DFT results

Within r2SCAN, O-deficient site (V_O) with 2 H added, close to the a-HfO2/a-InGa3Zn2O8 interface (0.2 Å into the a-HfO2 from interface 1) (remark: one site in one model; shallow levels aren't counted; the passivant doesn't stay bonded at the defect) is found to have a Fermi-level-independent charge state in the band gap of amorphous InGa3Zn2O8 of 4 e.
substitutional tin (Sn_Ga) near the interface in an amorphous Al2O3-on-InGa3Zn2O8 stack, both layers amorphous (2.2 Å into the a-InGa3Zn2O8 from interface 1) was studied in HISS (remark: one site in one model; shallow levels aren't counted), where its Fermi-level-independent charge state in the band gap of amorphous InGa3Zn2O8 equals 1 e.